Calculated properties

Calculations on an ordered monolayer of the thiol C11H24S (R-SH → RS* + H*, R = undecyl, H* on a surface anion) on clean (0001) facet of α-phase Al2O3 (Γ = 5.11 molecules nm⁻², 1/cell) with optB88-vdW on rev-vdW-DF2 geometries (remark: not checked against measurements) yield a reaction energy per molecule relative to the uncoated surface and gas-phase molecules (negative = favorable) of -2.66 eV.
Calculations on an ordered monolayer of the thiol C11H24OS (R-SH → RS* + ½ H2, R = 11-hydroxyundecyl) on bare TiN(100) surface (Γ = 4.48 molecules nm⁻², 2/cell) with rev-vdW-DF2 (remark: not checked against measurements) yield a reaction energy per molecule relative to the uncoated surface and gas-phase molecules (negative = favorable) of -2.15 eV, a monolayer formation energy per unit area from the uncoated surface and the gas (negative if favourable) of -9.7 eV/nm² and a work function of the surface without the monolayer of 3.19 eV.
Calculations on an ordered monolayer of the thiol C11H24OS (R-SH → RS* + ½ H2, R = 11-hydroxyundecyl) on adsorbate-free Cu(111) surface (Γ = 4.55 molecules nm⁻², 1/cell) with rev-vdW-DF2 (remark: not checked against measurements; without the metal adatoms that real thiolates bind) yield a reaction energy per molecule relative to the uncoated surface and gas-phase molecules (negative = favorable) of -2.07 eV and a monolayer formation energy per unit area from the uncoated surface and the gas (negative if favourable) of -9.4 eV/nm².
Calculations on an ordered monolayer of the thiol C18H38S (R-SH → RS* + H*, R = octadecyl, H* on a surface anion) on bare wurtzite ZnO(10-10) (3.98 molecules per nm², 2 per cell) with BEEF-vdW on rev-vdW-DF2 geometries (remark: not checked against measurements) yield a reaction energy per molecule relative to the uncoated surface and gas-phase molecules (negative = favorable) of -2.78 eV.
Calculations on an ordered monolayer of the thiol C2H6S (R-SH → RS* + H*, R = ethyl, H* on a surface anion) on bare monoclinic WO3(001) (1.84 molecules per nm², 1 per cell) with BEEF-vdW on rev-vdW-DF2 geometries (remark: not checked against measurements; protons moved, so the layer isn't quite the equation's product) yield a reaction energy per molecule relative to the uncoated surface and gas-phase molecules (negative = favorable) of -0.68 eV.
Calculations on an ordered monolayer of the thiol C4H10S (R-SH → RS* + ½ H2, R = butyl) on adsorbate-free Ta(110) surface (Γ = 5.21 molecules nm⁻², 2/cell) with rev-vdW-DF2 (remark: not checked against measurements) yield a reaction energy per molecule relative to the uncoated surface and gas-phase molecules (negative = favorable) of -2.85 eV, a monolayer formation energy per unit area from the uncoated surface and the gas (negative if favourable) of -14.9 eV/nm² and a work function of the surface without the monolayer of 5.01 eV.
With rev-vdW-DF2, we obtain for an ordered monolayer of the thiol C10H5F17S (R-SH → RS* + H*, R = 1H,1H,2H,2H-perfluorodecyl, H* on a surface anion) on bare monoclinic HfO2(001) (1.9 molecules per nm², 1 per cell) (remark: not checked against measurements) a reaction energy per molecule relative to the uncoated surface and gas-phase molecules (negative = favorable) of -2.40 eV and a monolayer formation energy per unit area from the uncoated surface and the gas (negative if favourable) of -4.6 eV/nm².
Calculations on an ordered monolayer of the thiol C18H38S (R-SH → RS* + H*, R = octadecyl, H* on a surface anion) on bare rutile TiO2(110) (Γ = 2.61 molecules nm⁻², 1/cell) with optB88-vdW on rev-vdW-DF2 geometries (remark: not checked against measurements; sensitive to the slab's thickness) yield a reaction energy per molecule relative to the uncoated surface and gas-phase molecules (negative = favorable) of -3.00 eV.
Calculations on an ordered monolayer of the phosphonic acid C6H6F9O3P (R-PO(OH)2 → RPO3H* + ½ H2, R = 1H,1H,2H,2H-perfluorohexyl) on adsorbate-free Mo(110) surface (Γ = 2.38 molecules nm⁻², 1/cell) with r2SCAN+rVV10 on rev-vdW-DF2 geometries (remark: not checked against measurements) yield a reaction energy per molecule relative to the uncoated surface and gas-phase molecules (negative = favorable) of -3.41 eV and a work function of the surface without the monolayer of 4.76 eV.
With r2SCAN+rVV10 on rev-vdW-DF2 geometries, we obtain for an ordered monolayer of the sulfonic acid C8H18O3S (R-SO3H → RSO3* + ½ H2, R = octyl) on adsorbate-free Ru(0001) surface (Γ = 4.54 molecules nm⁻², 2/cell) (remark: not checked against measurements) a reaction energy per molecule relative to the uncoated surface and gas-phase molecules (negative = favorable) of -2.75 eV and a work function of the surface without the monolayer of 5.16 eV.
With optB88-vdW on rev-vdW-DF2 geometries, we obtain for an ordered monolayer of the thiol C11H22S (R-SH → RS* + ½ H2, R = undec-10-enyl) on adsorbate-free W(110) surface (Γ = 4.04 molecules nm⁻², 2/cell) (remark: not checked against measurements) a reaction energy per molecule relative to the uncoated surface and gas-phase molecules (negative = favorable) of -3.47 eV.
With optB88-vdW on rev-vdW-DF2 geometries, we obtain for an ordered monolayer of the amine C6H7N (R-NH2 → RNH2*, R = phenyl) on bare Cu2O(111) surface (Γ = 3.23 molecules nm⁻², 1/cell) (remark: not checked against measurements; a non-stoichiometric surface may be more stable; includes a rearrangement of the surface) a reaction energy per molecule relative to the uncoated surface and gas-phase molecules (negative = favorable) of -1.92 eV.
With BEEF-vdW on rev-vdW-DF2 geometries, we obtain for an ordered monolayer of the thiol C18H38S (R-SH → RS* + ½ H2, R = octadecyl) on adsorbate-free Ag(111) surface (Γ = 3.97 molecules nm⁻², 2/cell) (remark: not checked against measurements; without the metal adatoms that real thiolates bind) a reaction energy per molecule relative to the uncoated surface and gas-phase molecules (negative = favorable) of -1.36 eV.
Calculations on an ordered monolayer of the alkyne C14H26 (Ge-H* + R-C≡CH → Ge-CH=CHR*, R = dodecyl) on H-terminated Ge(100)-(2×1) (one H per dimer atom) (Γ = 3.13 molecules nm⁻², 1/cell) with BEEF-vdW on rev-vdW-DF2 geometries (remark: not checked against measurements) yield a reaction energy per molecule relative to the uncoated surface and gas-phase molecules (negative = favorable) of -2.43 eV.
Calculations on an ordered monolayer of the silanetriol C6H3F5O3Si (O-H* + R-Si(OH)3 → O-Si(OH)2R* + H2O, R = pentafluorophenyl) on α-cristobalite SiO2(101) with 4.9 Q³ silanols per nm² (Γ = 2.45 molecules nm⁻², 1/cell) with BEEF-vdW on rev-vdW-DF2 geometries (remark: not checked against measurements; the silanes aren't cross-linked) yield a reaction energy per molecule relative to the uncoated surface and gas-phase molecules (negative = favorable) of -0.98 eV.
With r2SCAN+rVV10 on rev-vdW-DF2 geometries, we obtain for an ordered monolayer of the phosphonic acid C8H19O3P (R-PO(OH)2 → RPO3H* + ½ H2, R = octyl) on adsorbate-free Au(111) surface (Γ = 3.92 molecules nm⁻², 2/cell) (remark: not checked against measurements; without the herringbone reconstruction) a reaction energy per molecule relative to the uncoated surface and gas-phase molecules (negative = favorable) of -1.14 eV and a work function of the surface without the monolayer of 5.30 eV.